Computed values

compound & functional & remark & log10 kf(200 °C) in s⁻¹ & log10 kf(300 °C) in s⁻¹ & log10 kf(400 °C) in s⁻¹ & lg(k_rev/s⁻¹) at 300 °C, site-normalised, unit coverages \\
\hline
surface reaction CH2CH* → C2H2* + H* on the Al-terminated γ-TiAl(110) surface & harmonic transition-state theory on optB88-vdW//rev-vdW-DF2 & the same calculation in rev-vdW-DF2 missed its lab check on barriers & 10.2 & 10.7 & 11.1 & 4.6 \\